[PBEsol] Hf4AlC2As (P-6m2), on the lattice of Hf4InC2As: density of electronic states g(E) within roughly 0.2 eV on either side of the Fermi level = 0.432 states/eV per atom
[PBEsol] AlAs2GaN4 (I-4), on the lattice of AlIn2GaN4: density of electronic states g(E) within roughly 0.2 eV on either side of the Fermi level = 0.251 states/eV per atom
[PBEsol] FeRhPdMn (I-4m2), at 9 GPa: density of electronic states g(E) within roughly 0.2 eV on either side of the Fermi level = 0.778 states/eV per atom, average Fermi velocity = 3.002 10⁵ m/s, largest atomic spin magnetic moment = 3.100 μ_B
[PBEsol] Hf3ZnO (Cmcm), on the lattice of Hf3NiO: density of electronic states g(E) within roughly 0.2 eV on either side of the Fermi level = 0.603 states/eV per atom
[HSEsol+SOC] Nb2TiGeC4 (P3m1): density of electronic states g(E) within roughly 0.2 eV on either side of the Fermi level = 0.199 states/eV per atom
[SCAN+rVV10] Pd3InSn2 (P4mm): density of electronic states g(E) within roughly 0.2 eV on either side of the Fermi level = 0.248 states/eV per atom
[PBEsol+D3(BJ)] Ge7C (P-43m): density of electronic states g(E) within roughly 0.2 eV on either side of the Fermi level = 0.085 states/eV per atom
[mBEEF] Mg2Pd6B (Fm-3m): density of electronic states g(E) within roughly 0.2 eV on either side of the Fermi level = 0.337 states/eV per atom
[LDA] La4CoPdN4 (Cmmm): density of electronic states g(E) within roughly 0.2 eV on either side of the Fermi level = 0.482 states/eV per atom, spin polarization around the Fermi energy = -68.37 %, largest atomic spin magnetic moment = 1.181 μ_B
[MGGAC] Ba2Mg4AlSn3 (P-4m2): density of electronic states g(E) within roughly 0.2 eV on either side of the Fermi level = 0.319 states/eV per atom
[PBEsol+SOC] Sr2Ni3 (P-3m1): density of electronic states g(E) within roughly 0.2 eV on either side of the Fermi level = 0.865 states/eV per atom
[PBEsol] ErAuAg (I4mm): density of electronic states g(E) within roughly 0.2 eV on either side of the Fermi level = 2.559 states/eV per atom, average Fermi velocity = 0.975 10⁵ m/s, spin polarization around the Fermi energy = -85.09 %, largest atomic spin magnetic moment = 2.565 μ_B
[PBEsol] IrPb2 (Fm-3m), on the lattice of IrSn2: density of electronic states g(E) within roughly 0.2 eV on either side of the Fermi level = 0.361 states/eV per atom, average Fermi velocity = 8.435 10⁵ m/s
[BEEF-vdW] TaMnNi2 (I4/mmm), on the lattice of TaMnPt2: density of electronic states g(E) within roughly 0.2 eV on either side of the Fermi level = 0.926 states/eV per atom, average Fermi velocity = 3.081 10⁵ m/s, spin polarization around the Fermi energy = -56.07 %, largest atomic spin magnetic moment = 3.089 μ_B
[HSE06] Sc4CoCu3 (P4/mmm): density of electronic states g(E) within roughly 0.2 eV on either side of the Fermi level = 0.516 states/eV per atom, spin polarization around the Fermi energy = 9.57 %
[r2SCAN] ZnV2Se4 (C2/m), +1% biaxial strain in the (001) plane: density of electronic states g(E) within roughly 0.2 eV on either side of the Fermi level = 0.429 states/eV per atom, strain-induced change in total energy = 1.626 meV per atom, average in-plane normal stress (+ tensile, − compressive) = 1.428 GPa
[HSE06] Nb8Si (I4/mmm): density of electronic states g(E) within roughly 0.2 eV on either side of the Fermi level = 0.762 states/eV per atom
[LDA] MnGaSbS (R3m) (remark: not the ground state): density of electronic states g(E) within roughly 0.2 eV on either side of the Fermi level = 0.242 states/eV per atom, average Fermi velocity = 2.098 10⁵ m/s, spin polarization around the Fermi energy = -58.42 %, largest atomic spin magnetic moment = 4.246 μ_B
[r2SCAN] Ta2SnTe4 (Imm2): density of electronic states g(E) within roughly 0.2 eV on either side of the Fermi level = 0.332 states/eV per atom
[HSE06] Sc2AuIn (P4/mmm): density of electronic states g(E) within roughly 0.2 eV on either side of the Fermi level = 0.495 states/eV per atom, average Fermi velocity = 5.319 10⁵ m/s, Young's modulus (Voigt–Reuss–Hill average) = 87.56 GPa, c11 = 109.2 GPa, c12 = 73.34 GPa, c13 = 77.87 GPa
[r2SCAN] AuAg2Bi4 (C2/m), on the lattice of AuAg2Sn4: density of electronic states g(E) within roughly 0.2 eV on either side of the Fermi level = 0.373 states/eV per atom, GH = 15.31 GPa, Young's modulus (Voigt–Reuss–Hill average) = 43.96 GPa, ν_VRH = 0.436, longitudinal sound velocity vl (polycrystalline) = 3.262 km s⁻¹, vt (polycrystal) = 1.101 km s⁻¹
[PBEsol] Cu3AgGa5 (I-4m2) (remark: doubtful): density of electronic states g(E) within roughly 0.2 eV on either side of the Fermi level = 0.300 states/eV per atom
[BEEF-vdW] Cu3MnSe2S2 (Cmm2): density of electronic states g(E) within roughly 0.2 eV on either side of the Fermi level = 0.335 states/eV per atom, spin polarization around the Fermi energy = 98.58 %, largest atomic spin magnetic moment = 2.280 μ_B
[optB86b-vdW] CoPtAl2 (P21), +1.5% uniaxial strain along [100]: density of electronic states g(E) within roughly 0.2 eV on either side of the Fermi level = 0.674 states/eV per atom, spin polarization around the Fermi energy = -16.40 %, largest atomic spin magnetic moment = 0.508 μ_B